Computed values

At the DFT-HSE06 level, a La substitutional on Sr in SrYF5 (space group C2/c) shows a (+1/0) donor level above the valence band of 8.48 eV, a (+1/0) donor level below the conduction band of 1.00 eV, a (0/−1) acceptor level above the valence band of 8.88 eV and a (0/−1) acceptor level below the conduction band of 0.61 eV.